First-principles data

formula & space group & theory & remark & mixing enthalpy with respect to P3m1 Ge$_3$Sn and P3m1 Ge$_3$C [meV/atom] \\
\hline
Ge18SnC5 & P31m & LAK & doubtful: it includes the strain energy of another functional's geometry & 37.13 \\
Ge6SnC & Cm & LAK & doubtful: it includes the strain energy of another functional's geometry & 31.66 \\